crystal	space group	functional	result
triclinic Mo<sub>3</sub>Cu<sub>2</sub>Se<sub>4</sub>	#2	r²SCAN	Cu 3d PDOS at E<sub>F</sub> (states/eV/Cu atom) 0.075; Mo 4d PDOS at E<sub>F</sub> (states/eV/Mo atom) 0.73; Se 4p PDOS at E<sub>F</sub> (states/eV/Se atom) 0.27
orthorhombic IrMg<sub>2</sub>Sc<sub>3</sub>	#65	r²SCAN	Sc 3d PDOS at E<sub>F</sub> (states/eV/Sc atom) 0.72; Ir 5d PDOS at E<sub>F</sub> (states/eV/Ir atom) 0.33
tetragonal CuPt<sub>15</sub>Cr<sub>4</sub>	#123	r²SCAN	Cr 3d PDOS at E<sub>F</sub> (states/eV/Cr atom) 1.33; Pt 5d PDOS at E<sub>F</sub> (states/eV/Pt atom) 1.11; Cu 3d PDOS at E<sub>F</sub> (states/eV/Cu atom) 0.28
EuPd2Cu3	P6/mmm	r²SCAN	Eu 5d PDOS at E<sub>F</sub> (states/eV/Eu atom) 0.29; Eu 4f PDOS at E<sub>F</sub> (states/eV/Eu atom) 3.07; Pd 4d PDOS at E<sub>F</sub> (states/eV/Pd atom) 0.20; Cu 3d PDOS at E<sub>F</sub> (states/eV/Cu atom) 0.078
Cu5O4(PO4)2	P21/c	r²SCAN	Cu 3d PDOS at E<sub>F</sub> (states/eV/Cu atom) 0.19; P 3p PDOS at E<sub>F</sub> (states/eV/P atom) 0.004; O 2p PDOS at E<sub>F</sub> (states/eV/O atom) 0.12
orthorhombic Pt<sub>5</sub>Zr<sub>2</sub>Si<sub>3</sub>	#36	r²SCAN	Zr 4d PDOS at E<sub>F</sub> (states/eV/Zr atom) 0.61; Pt 5d PDOS at E<sub>F</sub> (states/eV/Pt atom) 0.23; Si 3p PDOS at E<sub>F</sub> (states/eV/Si atom) 0.24
tetragonal MgCaSr<sub>6</sub>	#139	r²SCAN	Sr 4d PDOS at E<sub>F</sub> (states/eV/Sr atom) 0.83; Ca 3d PDOS at E<sub>F</sub> (states/eV/Ca atom) 0.58
cubic GaSc<sub>2</sub>S<sub>4</sub>	#227	r²SCAN	Sc 3d PDOS at E<sub>F</sub> (states/eV/Sc atom) 0.66; Ga 4s PDOS at E<sub>F</sub> (states/eV/Ga atom) 0.17; Ga 4p PDOS at E<sub>F</sub> (states/eV/Ga atom) 0.091; S 3p PDOS at E<sub>F</sub> (states/eV/S atom) 0.037
monoclinic AgPt<sub>3</sub>P	#12	r²SCAN	Pt 5d PDOS at E<sub>F</sub> (states/eV/Pt atom) 0.25; Ag 4d PDOS at E<sub>F</sub> (states/eV/Ag atom) 0.038; P 3p PDOS at E<sub>F</sub> (states/eV/P atom) 0.29
monoclinic CoLa<sub>4</sub>Sb	#11	r²SCAN	La 5d PDOS at E<sub>F</sub> (states/eV/La atom) 0.70; La 4f PDOS at E<sub>F</sub> (states/eV/La atom) 0.070; Co 3d PDOS at E<sub>F</sub> (states/eV/Co atom) 0.31; Sb 5s PDOS at E<sub>F</sub> (states/eV/Sb atom) 0.015; Sb 5p PDOS at E<sub>F</sub> (states/eV/Sb atom) 0.12
tetragonal Mg<sub>2</sub>BaSi	#129	r²SCAN	Ba 5d PDOS at E<sub>F</sub> (states/eV/Ba atom) 0.39; Si 3p PDOS at E<sub>F</sub> (states/eV/Si atom) 0.11
ScAg3	Pm-3n	r²SCAN	Sc 3d PDOS at E<sub>F</sub> (states/eV/Sc atom) 0.070; Ag 4d PDOS at E<sub>F</sub> (states/eV/Ag atom) 0.007